Task: estimate the ωB97M-V/SMD//B3LYP-D4 result for the second transition state of Ta-O bond breaking during aqueous etching of Ta₂O₅ with HF (modeled by the TaO(OH)₂-OTaO(OH)₂ cluster) (no further explicit waters, etchant at 1 mol/L, a path on which the metal first binds the new group; at this point: Ta-O breaks).
Answer: bond order (Wiberg) of the Ta–O linkage to the departing fragment 0.04, IAO atomic charge at the Ta centre 2.06 e and IAO-derived partial atomic charge on the O being displaced -0.79 e

Q: What does ωB97M-V/SMD//B3LYP-D4 give for the first intermediate (IM1) of the aqueous TaO(OH)₂-OTaO(OH)₂ + HF reaction (Ta–O cleavage, Ta₂O₅ cluster model) (4 further explicit waters, etchant at 1 mol/L, a path on which the metal first binds the new group; at this point: with the bond whole and a new group other than water on the metal)?
A: The bond order (Wiberg) of the Ta–O linkage to the departing fragment is 0.97, the IAO atomic charge at the Ta centre is 2.03 e, the IAO-derived partial atomic charge on the O being displaced is -0.80 e and the WBI(Ta–F, new bond) is 0.60.

Task: estimate the ωB97M-V/SMD//B3LYP-D4 result for the third transition state in the aqueous cleavage of the Ta-O bond of TaO(OH)2-OTaO(OH)2 (a cluster model of Ta2O5) by H3PO4 (6 further explicit waters, etchant at 1 mol/L, a path on which the metal first binds the new group; at this point: H transfer).
Answer: bond order (Wiberg) of the Ta–O linkage to the departing fragment 0.34, IAO atomic charge at the Ta centre 2.00 e and IAO-derived partial atomic charge on the O being displaced -0.74 e